## delta-tungsten mononitride (P-6m2, hexagonal), (11-20) slab, d_slab = 14.3 Å
WC results
density of states within about 0.2 eV of the Fermi energy: 0.518 states/eV per atom

## RhPd2 (P-3m1, trigonal), (0001) slab, d_slab = 6.7 Å
DFT-r2SCAN results
density of states within about 0.2 eV of the Fermi energy: 1.936 states/eV per atom